Simulation summary

At the SOGGA level, Ta2Te3 [P21/m] (remark: doubtful: it includes the strain energy of another functional's geometry) shows a formation energy of -0.3 eV/atom. According to MACE-MPA-0 (machine-learned potential), Fe2P-type Pd2Si has a formation energy of -0.7 eV/atom. Experiment gives it a formation enthalpy of -240 kJ/mol (298 K). At the r2SCAN level, Ba3EuTi4O10 [I4/mmm, no. 139] shows a formation energy of -3.1 eV/atom. According to rVV10, 14H polytype of PbI2 has a formation energy of -1.0 eV/atom. As measured, PbI2 (P-3m1) has a formation enthalpy of -41.6 kcal/mol, or -0.601 eV/atom (298 K). At the PET-OMat-S (machine-learned potential) level, Ta3GaN [Cmcm, no. 63] shows a formation energy of -0.6 eV/atom. According to r2SCAN, BaCuCrTeS2 [P2_1/m, no. 11] has a formation energy of -1.2 eV/atom. According to r2SCAN, YSc3BiTe3 [Amm2, no. 38] has a formation energy of -1.2 eV/atom. At the PET-OMAD-S+D3(BJ) (machine-learned potential) level, Cs2CaZn2Se2S2 [C2/m, no. 12] shows a formation energy of -1.3 eV/atom. At the LDA level, Mg5Y [P4/mmm, no. 123] shows a formation energy of 0.0 eV/atom. According to PBEsol, LaAu2ZnAl [I-4m2, no. 119] has a formation energy of -0.6 eV/atom. According to PBEsol, Y2Sc6Sb3As5 [Imm2] has a formation energy of -1.2 eV/atom. At the r2SCAN+SOC level, TiTa [P4/nmm, no. 129] shows a formation energy of 0.1 eV/atom.